Simulation summary

Compound & Space group & Theory & Result \\
\hline
SnBr2 & Pnma & r²SCAN+rVV10 & electron DOS effective mass 2.0 m₀; effective density of states for electrons at room temperature 7e+19 cm^-3; energy separation to the next conduction band 0.03 eV; effective hole mass 1.4 m₀; DOS effective mass m*_DOS (holes) 3.0 m₀; Nv at room temperature 1.3e+20 cm^-3 \\
W₄VNb₅ & P4/mmm & r²SCAN & 4d-projected electron count per Nb site in the occupied bands 4.3; centre of gravity of the occupied Nb 4d states with respect to the Fermi energy -2.09 eV; 3d-projected electron count per V site in the occupied bands 3.8; centre of gravity of the occupied V 3d states with respect to the Fermi energy -1.47 eV; 5d-projected electron count per W site in the occupied bands 4.9; centre of gravity of the occupied W 5d states with respect to the Fermi energy -2.02 eV \\
Pt₁₂TiSc₃ & P4/mmm & r²SCAN & bulk modulus B 228 GPa \\
AuMg₃Y₄ & P4/mmm & r²SCAN & real dielectric function ε1(633 nm) -3.1; imaginary permittivity ε″ at 633 nm 16 \\
AuPdSrBa & F4̄3m & r²SCAN & C_abs/V of a small sphere in water (400–700 nm) 20 μm²/μm³; C_abs/V of a small sphere in water (700–1350 nm) 11 μm²/μm³ \\
PKU-5 (Al4B6O15) & - & r²SCAN shifted to the HSE06 gap & long-wavelength refractive index 1.59; optical dielectric constant 2.53; refractive index at 589 nm 1.60; long-wavelength birefringence 0.036; birefringence at 589 nm 0.037; constringence 88 \\
Ru₂NbTaLa & I4̄m2 & r²SCAN & C_abs/V of a small sphere in water (400–700 nm) 10 μm²/μm³; C_abs/V of a small sphere in water (700–1350 nm) 5.2 μm²/μm³ \\
Ti3NbC2 & R-3m & r²SCAN & modulus of rigidity (G) 41.3 GPa; Young's modulus E 114 GPa; negative ratio of transverse to axial strain 0.38; density ρ 5.36 g/cc; bulk modulus −V(∂P/∂V) 158 GPa; elastic anisotropy (universal index) 37 \\
TaTiCAs & P3̄m1 & r²SCAN & ε″ (interband, 0.5 eV) 67; ε″ (interband, 0.75 eV) 54; ε″ (interband, 1 eV) 40; ε″ (interband, 1.25 eV) 31; ε″ (interband, 1.5 eV) 26; ε″ (interband, 2 eV) 19 \\
BaPdSi4 & C2/m & r²SCAN & 5p-projected electron count per Ba site in the occupied bands 5.9; centre of gravity of the occupied Ba 5p states with respect to the Fermi energy -13.54 eV; 4d-projected electron count per Pd site in the occupied bands 9.3; centre of gravity of the occupied Pd 4d states with respect to the Fermi energy -3.94 eV; 3p-projected electron count per Si site in the occupied bands 2.9; centre of gravity of the occupied Si 3p states with respect to the Fermi energy -3.97 eV \\
Co₄Fe₃Ge & P4/mmm & r²SCAN & average QTAIM atomic volume of Fe 10.7 Å^3; average QTAIM atomic volume of Co 11.6 Å^3; average QTAIM atomic volume of Ge 13.7 Å^3 \\
U₂(C₂O₄)F₆·2H₂O & C2/c & r²SCAN+U & magnetic moment 0.0 μB per atom \\
Zn₂PtSr & Cmcm & r²SCAN & 5d-projected electron count per Pt site in the occupied bands 9.5; centre of gravity of the occupied Pt 5d states with respect to the Fermi energy -3.35 eV; 3d-projected electron count per Zn site in the occupied bands 10; centre of gravity of the occupied Zn 3d states with respect to the Fermi energy -7.36 eV \\
PdAg₃Cl₆F₂ & C2/m & r²SCAN & magnetic moment on the fluorine atom 0.09 Bohr magnetons \\
Sr3LaIn2 & Pmc21 & r²SCAN & magnetic moment 0.0 μB per atom \\
EuCeTe₆ & Amm2 & HSE & computed bandgap 0.0 eV \\